Formula  Symmetry  Case  Method  Remark  Result
perovskite BaZrO3 with 1 Zn for Zr and 2 La for Ba in 8 formula units  -  lowest arrangement found, stress-free, space group P1  HSE06 on r²SCAN+rVV10 geometries  not checked against measurements  theoretical band-gap energy 4.4 eV
non-crystalline In-Zn oxide of metal composition In:Zn = 1:2  -  O atom (bonded to 2 In and 2 Zn; to 2 In and 1 Zn without the defect; 3.63 Å from the defect) at an O vacancy with one H 4.2 Å away (charge -1; as H on metal; the missing O was bonded to 2 In and 2 Zn; the metals nearest to the vacant site are In at 1.6 Å, Zn at 2.0 Å, Zn at 2.5 Å, In at 3.1 Å and Zn at 3.3 Å)  r2SCAN  not checked against measurements; a learned potential made the glass; it may ionize in a larger cell; metals trap two of the electrons, and in HSE06 such forms are almost never as stable as charge +1; without the cell's charged background, about 0.2 eV higher per unit of positive charge; with the core hole its sign may differ  O 1s binding energy shift in the initial-state approximation, relative to the O mean in the pristine film -0.24 eV; initial-state chemical shift of the O 1s XPS binding energy from the same atom's defect-free value 0.28 eV
Hf0.25Zr0.75O2 (polar orthorhombic Pca2₁) doped with Gd on 6.25% of the cation sublattice and charge-balanced by vacancies on 1.56% of O sites  -  stress-free, one quasi-random Zr23Hf7Gd2O63 cell  r²SCAN+rVV10  -  Gd effective coordination number 6.4; mean interatomic distance from Gd to its bonded neighbors 2.296 Å; Zr effective coordination number 6.7; mean interatomic distance from Zr to its bonded neighbors 2.145 Å; Hf effective coordination number 6.6; mean interatomic distance from Hf to its bonded neighbors 2.126 Å
the reaction Rh(C2H4)2(acac)* → Rh(C2H4)2* + acac* on Rh(111) precovered with 10.2 Si per nm²  -  1.57 nm² cell, acac: acetylacetonate  optB88-vdW//rev-vdW-DF2  the same calculation in rev-vdW-DF2 missed its lab check on clean surfaces' barriers; the saddle has no imaginary mode on a rigid slab; the surface itself rearranges  apparent activation energy relative to the gas-phase reactant -3.73 eV
ZnGaInO4  P2/m  complex of Li incorporated on the Zn sublattice and N incorporated on the O sublattice, with its cations ordered, on the O site with 2 Ga + 2 Zn neighbours at a mean 1.99 Å, net spin 1 μB at charge +3 and 2 μB at charge +2, in a metastable form at charge +2  DD-r²SCAN + one-dimensional multiphonon theory with HSE06 coupling  one charge is never the lowest (negative U); from an extrapolated curve; near or past the s-wave limit, so it only shows fast capture; such values missed their lab check badly, and real capture can be far faster  direct multiphonon electron capture cross-section at 300 K, charge state +3 8.2e-12 cm²
the gas-phase reaction In(CF3)Cl2 → In(CF3)Cl + Cl  -  -  a collision-limit estimate on r²SCAN-D4//PBE0-D3(BJ)  not checked against measurements  upper limit of log10 k∞ (k∞ in s⁻¹) at 200 °C -22.2; upper limit of log10 k∞ (k∞ in s⁻¹) at 300 °C -15.3; upper limit of log10 k∞ (k∞ in s⁻¹) at 400 °C -10.5
dissociation of adsorbed Co(CH2CHCH2)(CO)3 into adsorbed Co(CO)3 and CH2CHCH2 on the Co/Si-terminated CoSi(100) surface bearing 6.4 Cl atoms per nm²  -  1.56 nm² cell  harmonic transition-state theory on optB88-vdW//rev-vdW-DF2  the same calculation in rev-vdW-DF2 missed its lab check on clean surfaces' barriers; the surface itself rearranges; the layer rearranges into a higher form than its reference, and a lower one may exist; only an estimate, as no saddle converged; may be too fast, as any rise to the separated fragments isn't counted  base-10 logarithm of the forward reaction rate constant in s⁻¹ at 200 °C -3.2; base-10 logarithm of the forward reaction rate constant in s⁻¹ at 300 °C -0.2; base-10 logarithm of the forward reaction rate constant in s⁻¹ at 400 °C 2.0; log10 γ (reaction probability per gas-phase collision with the surface, no blocking by the layer, 300 °C) -16.0
Sn_6/h-BN monolayer  -  lowest form found, unreacted with the surface  PBEsol  the same calculation in r2SCAN+rVV10 missed its lab check; the program warned about an electronic state  E_bind per atom, free-atom reference (positive = stable) 2.93 eV